* MoRh (space group P-6m2), on the lattice of RuRh: DFT (PBEsol) D(E) averaged from about 0.2 eV below to about 0.2 eV above E_F 0.844 states/eV per atom, average electron speed at the Fermi level 5.277 10⁵ m/s
* MnFe5 (space group F-43m), P = 5 GPa: PBEsol+SOC D(E) averaged from about 0.2 eV below to about 0.2 eV above E_F 0.817 states/eV per atom, maximum spin magnetic moment on a single atom 3.327 μB, largest absolute orbital contribution to an atom's magnetic moment 0.050 μB
* ScZrAu6 (space group P4/mmm): HSE06 hybrid DFT D(E) averaged from about 0.2 eV below to about 0.2 eV above E_F 0.610 states/eV per atom
* Sr4Au2N (space group I4/mmm): r2SCAN meta-GGA D(E) averaged from about 0.2 eV below to about 0.2 eV above E_F 0.450 states/eV per atom
* ZrNbP (space group I4/mmm): TM D(E) averaged from about 0.2 eV below to about 0.2 eV above E_F 0.514 states/eV per atom
* Ti3MoSi2 (space group Fmm2), +2% uniaxial strain along [010]: rVV10 D(E) averaged from about 0.2 eV below to about 0.2 eV above E_F 0.817 states/eV per atom, energy relative to the unstrained structure 4.928 meV/atom, uniaxial stress (+ tensile, − compressive) 5.273 GPa
* Ca3Hg2P4 (space group C2/m), cell parameters taken from Ca3Zn2P4: r2SCAN meta-GGA D(E) averaged from about 0.2 eV below to about 0.2 eV above E_F 0.076 states/eV per atom
* Re3Si4 (space group I4/mmm), at 8 GPa: SG4 D(E) averaged from about 0.2 eV below to about 0.2 eV above E_F 0.376 states/eV per atom